Simulation summary

crystal & case & method & remark & result \\
\hline
magnesium aluminate spinel & Ba at the Al position (Ba_Al) & DD-RSH-CAM & a lower state may be missing; this method missed its lab check on levels & 300 K emission peak width (FWHM) for capture of a CBM electron by the 0 charge state 0.78 eV \\
silicon & complex formed by substitutional Te and substitutional Au (Te_Si–Au_Si), charge +1, spin 1, about C3v symmetry, nucleus: Te with 3 Si at 2.57 Å and 1 Au at 2.74 Å, part of the defect, 2.74 Å from the atom with the most spin & PBEsol on HSE06 geometries & the ground state is unsure & Voronoi spin population of the atom 0.018 electrons \\